Computed values

- Pa$_3$IBr$_7$ (space group #156): r2SCAN+rVV10 ab-plane effective electron mass 24 m_e
- TlRa$_2$LaCu$_2$O$_7$ (space group #25): r2SCAN electron mass parallel to the a-axis 0.59 m_e, electron m* (∥ c) 0.64 m_e
- RbNiCrCl$_6$ (space group #149): r2SCAN+U+rVV10 ab-plane effective electron mass 18 m_e, electron m* (∥ c) 14 m_e
- C4H6N4O (space group P21/c): r2SCAN+rVV10 m$_e$*[010] 5.3 m_e, effective electron mass at 7° to the [10−1] direction 5.6 m_e, effective electron mass at 10° to the [101] direction 11 m_e
- BaCuPS4 (space group I-4): r2SCAN+rVV10 ab-plane effective electron mass 1.9 m_e, electron m* (∥ c) 2.2 m_e
- hexagonal Mg3MnH7 (space group P63/mmc, No. 194): r2SCAN ab-plane effective electron mass 1.4 m_e, electron m* (∥ c) 1.3 m_e
- C$_2$H$_6$ClCuSe (space group #14): r2SCAN+rVV10 effective electron mass at 24° to the [10−1] direction 1.2 m_e, m$_e$*[010] 1.3 m_e, m$_e$* along [101] 5.5 m_e
- BaHfS3 (space group P4/mbm): r2SCAN ab-plane effective electron mass 0.41 m_e, electron m* (∥ c) 0.21 m_e
- Sr2PbCdCl8 (space group P2/m): r2SCAN+rVV10 m$_e$*[010] 0.50 m_e, effective mass m$_n$* for electrons 13° away from the c axis 1.2 m_e, m$_n$* at 13° to the bc-plane normal 9.8 m_e
- ThTe$_3$ (thorium tritelluride) (space group #63): r2SCAN+rVV10 electron mass parallel to the a-axis 0.11 m_e, m$_e$*[010] 5.3 m_e, electron m* (∥ c) 6.0 m_e
- NaP (sodium monophosphide) (space group #19): r2SCAN electron mass parallel to the a-axis 0.26 m_e, electron m* (∥ c) 0.60 m_e, m$_e$*[010] 1.8 m_e
- InS (indium monosulfide) (space group #160): r2SCAN+rVV10 ab-plane effective electron mass 0.21 m_e, electron m* (∥ c) 0.16 m_e [measured: InS (orthorhombic, Pnnm): electron mass = 0.4 m_e]
- Li$_3$CoMnO$_6$ (space group #5): r2SCAN+U m$_e$* along [101] 2.5 m_e, m$_e$* along [10−1] 5.3 m_e, m$_e$*[010] 17 m_e
- Tl$_2$YUSe$_4$ (space group #10): r2SCAN+rVV10 m$_e$*[010] 0.37 m_e, electron mass parallel to the a-axis 0.54 m_e
- BaCrO4 (space group Pnma): r2SCAN electron mass parallel to the a-axis 6.8 m_e, m$_e$*[010] 9.9 m_e, electron m* (∥ c) 12 m_e
- TlHgMnCl$_5$ (space group #15): r2SCAN+U+rVV10 electron m* (∥ c) 0.89 m_e, m$_e$*[010] 3.3 m_e, effective mass of electrons normal to the (100) plane 4.0 m_e
- SrSeO3 (space group P1): r2SCAN effective electron mass at 28° to the [1−10] direction 2.7 m_e, effective electron mass at 10° to the [110] direction 5.5 m_e, effective electron mass at 10° to the ab-plane normal 15 m_e
- Na2ZnGeSe4 (space group I-4): r2SCAN+rVV10 ab-plane effective electron mass 0.28 m_e, electron m* (∥ c) 0.30 m_e
- Mg$_{14}$MnCrO$_{16}$ (space group #47): r2SCAN+U electron mass parallel to the a-axis 0.98 m_e
- AgIn$_2$SbO$_6$ (space group #146): r2SCAN ab-plane effective electron mass 0.20 m_e, electron m* (∥ c) 0.23 m_e
- Mg$_3$Cd(CO$_3$)$_4$ (space group #155): r2SCAN ab-plane effective electron mass 0.80 m_e, electron m* (∥ c) 1.9 m_e
- CaCrB3O7 (space group Cmme): r2SCAN+U electron m* (∥ c) 1.1 m_e, electron mass parallel to the a-axis 1.7 m_e
- Rb$_3$Y$_2$ScTe$_6$ (space group #12): r2SCAN+rVV10 effective electron mass at 2° to the ab-plane normal 0.92 m_e, m$_e$* perpendicular to that axis 0.52 m_e
- Sc3WO7 (space group C2221): r2SCAN+U electron m* (∥ c) 1.1 m_e, m$_e$*[010] 1.7 m_e, electron mass parallel to the a-axis 2.1 m_e